According to r²SCAN, WN$_{2}$ (space group Fd$\bar{3}$m, #227) has a formation energy of -0.30 eV per atom. According to r²SCAN, TlPd$_{3}$Na$_{2}$ (space group R$\bar{3}$m, #166) has a formation energy of -0.27 eV per atom. According to r²SCAN, double perovskite IrCaSr$_{2}$O$_{6}$ has a formation energy of -2.37 eV per atom. At the r²SCAN+rVV10 level, Ag$_{2}$Lu (space group I4/mmm, #139) shows a formation energy of -0.32 eV per atom. At the optB88-vdW level, CrSe$_{2}$ (space group P$\bar{3}$m1, #164) shows a formation energy of -0.48 eV per atom. According to r²SCAN, BaGa(BO3)F2 (space group P63/m) has a formation energy of -3.06 eV per atom. At the r²SCAN level, Ni13Zn3 (space group Amm2) shows a formation energy of -0.07 eV per atom. According to r²SCAN, V$_{2}$CdO$_{6}$ (space group Pnma, #62) has a formation energy of -2.25 eV per atom. At the optB86b-vdW level, NbKOI$_{4}$ (space group C2, #5) shows a formation energy of -1.22 eV per atom. According to r²SCAN+rVV10, ErLiTe$_{2}$ (space group P$\bar{4}$2$_{1}$m, #113) has a formation energy of -1.46 eV per atom. According to r²SCANh, SnZn$_{24}$Mg$_{7}$O$_{32}$ (space group P1, #1) has a formation energy of -1.90 eV per atom. At the r²SCAN+rVV10 level, Ca2AgGaTe4 (space group I-42m) shows a formation energy of -0.89 eV per atom. According to r²SCAN+U, BaFeTeO6 (space group P312) has a formation energy of -1.82 eV per atom. At the r²SCAN level, GaRu$_{47}$Co$_{16}$ (space group Cm, #8) shows a formation energy of 0.12 eV per atom. According to DFT-LDA, LaNi4Si (space group Cmmm) has a formation energy of -0.57 eV per atom. At the vdW-DF3-opt2 level, YAlC (space group Cmcm) shows a formation energy of -0.31 eV per atom. According to r²SCAN, ThCr2Si2-type Co$_{2}$LaSi$_{2}$ has a formation energy of -0.65 eV per atom. At the r²SCAN+rVV10 level, Tl$_{3}$Sr$_{5}$ (space group I4/mcm, #140) shows a formation energy of -0.41 eV per atom. When La2O3 (A-type, P-3m1) is measured, the formation enthalpy is -1793.7 kJ/mol (298 K). At the r²SCAN+rVV10 level, cubic La$_{2}$O$_{3}$ shows a formation energy of -3.72 eV per atom. Experiment gives ZnSe (F-43m) a formation enthalpy of -163 kJ/mol, or -0.8447 eV/atom (298 K). At the HSE level, zinc-blende ZnSe (space group F$\bar{4}$3m, #216) shows a formation energy of -0.88 eV per atom. According to r²SCAN+rVV10, Bi$_{4}$Pb$_{5}$ (space group P2$_{1}$/m, #11) has a formation energy of 0.03 eV per atom. According to r²SCAN, Sn$_{6}$SiO$_{8}$ (space group P6$_{3}$mc, #186) has a formation energy of -1.68 eV per atom. At the B3LYP level, MoV$_{7}$Y$_{8}$O$_{32}$ (space group I$\bar{4}$, #82) shows a formation energy of -3.25 eV per atom. At the HSE06+D3 level, NaNdTi2O6 (space group Pmn21) shows a formation energy of -3.21 eV per atom.